crystal & symmetry & system & method & remark & surface energy [J/m²] \\
\hline
TaRh & P4/mmm & (101) surface, 18.2 Å film & HISS+SOC & doubtful: it includes the strain energy of another functional's geometry & 2.49 \\
Zr3Al2 & P42/mnm & (100) surface, 7.6 Å film & vdW-DF2 & doubtful: it includes the strain energy of another functional's geometry & 1.62 \\
(010) Lu$_2$S$_2$Te surface & Immm & 10.4 Å thick & r²SCAN & - & 0.45 \\
(110) Mg$_2$SeTe surface & I-42d & 13.1 Å thick & optB86b-vdW & doubtful: it includes the strain energy of another functional's geometry & 0.53 \\
Sc4GaAlN2 & P-6m2 & (11-20) surface, 6.4 Å film & GGA-PBEsol & - & 1.61 \\
(110) Ti$_3$Nb$_2$Ru$_5$ surface & P2/m & 8.4 Å thick & HSE & doubtful: it includes the strain energy of another functional's geometry & 2.82 \\
(110) L21 TiMn$_2$Al surface & - & 8.3 Å thick & r²SCAN & doubtful & 1.83 \\
NdIrP & I41md & (110) surface, 4.3 Å film & GGA-PBEsol & - & 1.29 \\